Calculated properties

crystal; space group; case; lab value; functional; remark; result
HfTa2VSi4 (hafnium tantalum vanadium silicide); Pmm2, orthorhombic; -; -; PBE; -; E_f -0.3 eV/atom
InN (indium mononitride); P63/mmc, hexagonal; -; -; PBE0; doubtful: it includes the strain energy of another functional's geometry; E − EWZ 398.9 meV per atom
ordered ZnS0.5Se0.25Te0.25; P3m1, trigonal; P3m1 order with 10% unlike pairs; -; PBE; -; volume 23 A^3/atom
Ge2SiN4; Cc, monoclinic; +3% biaxial strain in the (100) plane, other dimensions held; -; HSE06@PBE; -; computed Eg 3.3 eV
w-aluminium nitride; -; +1% uniaxial strain along [0001], other dimensions held; -; MEAM (force field); -; "energy relative to the unstrained structure 1.156 meV per atom; σ_uniaxial (tensile > 0) 3.538 GPa"
Ti3VC2N2; R-3m; +1.6% uniaxial strain along [0001]; -; PBE; -; "DOS near EF (about ±0.2 eV) 0.409 states/eV per atom; energy relative to the unstrained structure 3.300 meV per atom; σ_uniaxial (tensile > 0) 6.992 GPa"
K2HgTiTe4 (potassium mercury titanium telluride); I-42m, tetragonal; -1.5% biaxial strain in the (001) plane; -; PBE; -; "lattice parameter a 8.725 angstrom; unit-cell edge length c 7.120 angstrom; crystallographic density Dx 5.129 g/cm^3; average nearest-neighbor distance 2.916 angstrom; shortest center-to-vertex distance in the K coordination polyhedron 3.560 angstrom; largest K–ligand distance in the first coordination shell 3.781 angstrom"
CoPt5GeSi5; Pm; -; -; PBEsol; doubtful: it includes the strain energy of another functional's geometry; E_f -0.6 eV/atom
In2ScAlO6; P4/mmm; -; -; PBE; -; volume 12 A^3/atom
V2MoO6 (vanadium molybdenum oxide); P21/c, monoclinic; -; -; PBE+U; -; magnetization M 0.4 μ_B/atom
intermetallic CaZrAl8; C2/m, monoclinic; -; -; r²SCAN; -; volume 19 A^3/atom
CaCN2; R-3m; +3% shear strain between [0001] and [1-100]; -; HSE06@PBE; -; computed lowest direct band-gap energy E_dir 5.517 eV
K3SbO3; I-43m; -; -; SevenNet-l3i5 (machine-learned potential); -; bulk modulus B0 23 GPa
intermetallic NiAgAl3; P3m1, trigonal; -; -; SevenNet-l3i5 (machine-learned potential); without LO-TO splitting; top zone-centre optical mode 348 cm-1
ZnO (zinc monoxide); P42/mnm, tetragonal; -; "ZnO (hexagonal, P63mc): Young's modulus 122 GPa (polycrystal, 293 K); ZnO (wurtzite, P63mc): shear modulus 45 GPa; ZnO (zincite, P63mc): Poisson's ratio 0.357, longitudinal speed of sound 6.4 km/s"; LDA+U; -; "modulus of rigidity (Hill average) 40.18 GPa; VRH Young's modulus 110.9 GPa; total energy per atom referenced to the zinc-blende (B3) structure 29.56 meV per atom; polycrystalline Poisson's ratio ν (Hill average) 0.380; longitudinal wave velocity of the polycrystalline aggregate 5.881 km s⁻¹"
orthorhombic calcium dichloride; Pnnm, orthorhombic; -1% biaxial strain in the (100) plane; -; MACE-MPA-0 (machine-learned potential); doubtful; "energy relative to the unstrained structure 0.473 meV per atom; ⟨σ∥⟩ (tension positive) -0.249 GPa"
SrGeS2; Pmc21; -; -; PBE; -; direction-averaged hole mass mh (harmonic mean) 0.463 m0
HfSnO4; Cmmm; -2.25% biaxial strain in the (001) plane; -; GW (G0W0 from PBE); -; computed lowest direct band-gap energy E_dir 4.275 eV
ordered LiTa0.5Nb0.5O3; R3, rhombohedral; -; -; LAK; doubtful; conduction-band effective mass 1.38 m0
InGaAl2O6; Cm; +1% biaxial strain in the (001) plane; -; PET-MAD-S 1.6 (machine-learned potential); -; volume 10 A^3/atom
TiBi2AlO6; R-3; -1.2% biaxial strain in the (0001) plane; -; PET-OMat-S (machine-learned potential); -; "energy relative to the unstrained structure 2.998 meV per atom; ⟨σ∥⟩ (tension positive) -3.215 GPa"
TiHfN2O; Cm, monoclinic; +3.38% shear strain between [100] and [010]; -; PBE; doubtful: the cells may differ in a second way, such as a distortion that only some of them made, so their differences needn't come from the stated change; computed lowest direct band-gap energy E_dir 1.833 eV
LaBiFe2O6 (lanthanum bismuth iron oxide); R3, rhombohedral; spins alternating (0001) planes; -; rVV10+U; -; highest spin moment of any atom 4.134 μB
NbN; Fm-3m; -; density 8.43 g/cm³ (B1 (NaCl)), a = 4.388 Å (δ, NaCl type, N-deficient, NbN0.88-NbN0.98); PBE; -; "crystallographic density Dx 8.232 g/cm^3; average nearest-neighbor distance 2.209 angstrom; lattice parameter a 4.418 angstrom; ⟨d⟩ from the Nb site to its 6 NNs 2.209 angstrom"
TiPt2Se6 (titanium platinum selenide); P-3m1, trigonal; -; -; PBE+D3(BJ); -; volume 20 A^3/atom
rhombohedral elemental antimony; -; -1.2% biaxial strain in the (0001) plane; -; PET-OMat-S (machine-learned potential); -; frequency of the lowest Γ-point optical mode (negative values denote imaginary frequencies) 118.8 cm-1
HfTa2Nb2N5 (hafnium tantalum niobium nitride); I4mm, tetragonal; -0.75% biaxial strain in the (001) plane; -; PBE; -; volume 11 A^3/atom
ordered Si0.125Ge0.875; Amm2, orthorhombic; -; -; PBE; -; volume 23 A^3/atom
intermetallic NiCu2Ag; P4/mmm, tetragonal; -; -; PBE; without LO-TO splitting; top zone-centre optical mode 227 cm-1
ordered SrZr0.5Ti0.5O3; P4/mmm, tetragonal; on the lattice of Ba2ZrTiO6; -; HSE06; -; computed Eg 3.1 eV
LiBiHf2O6 (lithium bismuth hafnium oxide); C2/m, monoclinic; -; -; PW91; doubtful: it includes the strain energy of another functional's geometry; E_f -2.6 eV/atom
α-FePO4; P3121; -; -; optB88-vdW; not the ground state; magnetization M 0.8 μ_B/atom